First-principles data

ordered Hf0.5Zr0.5O2 (Pc), Ga-H pair (Ga_Hf–H_i), polar orthorhombic phase, Hf and Zr in alternate (001) planes, charge +1, spin 1/2, about C1 symmetry, nucleus: Zr with 7 O at 2.04 to 2.28 Å, 2.14 Å from the atom with the most spin / DD-PBE0 on HSE06 geometries (remark: a lower, rearranged state exists; the isotropic part is numerically unsure by about 3 MHz; the isotropic part lacks core polarization) / isotropic ⁹¹Zr HFCC: 7.13 MHz
m-zirconium oxide, Ta at the Zr position, charge 0, spin 1/2, about C1 symmetry, nucleus: Zr with 7 O at 2.06 to 2.27 Å, 3.47 Å from the atom with the most spin / PBEsol on HSE06 geometries (remark: hardly checked against measurements for such a metal; the isotropic part is numerically unsure by about 3 MHz; the isotropic part lacks core polarization) / isotropic ⁹¹Zr HFCC: -6.23 MHz